First-principles data

DFT-PBEsol run on NbW5Mo2 (P4_2/mmc) finished: heat of formation = -0.04 eV atom⁻¹
DFT-PBEsol run on Cd2BiPSe6 (Cmc2_1) finished: heat of formation = -0.22 eV atom⁻¹
DFT-PBEsol run on ZnFe3S4 (P-43m) (remark: not the ground state; doubtful) finished: heat of formation = -0.22 eV atom⁻¹
TM run on Sn2S3Se (P-1) (remark: doubtful: it includes the strain energy of another functional's geometry) finished: heat of formation = -0.54 eV atom⁻¹
DFT-PBEsol run on VPt (P4/mmm) finished: heat of formation = -0.56 eV atom⁻¹
DFT (LDA) run on Sr3Mg2Li2As4 (P-3m1) (remark: doubtful: it includes the strain energy of another functional's geometry) finished: heat of formation = -1.04 eV atom⁻¹
DFT-PBEsol run on HfW3C2N2 (R-3m) finished: heat of formation = -0.22 eV atom⁻¹
DFT-PBEsol run on Sc2MnPt9 (I4/mmm), I4/mmm order with 56% unlike pairs finished: heat of formation = -0.80 eV atom⁻¹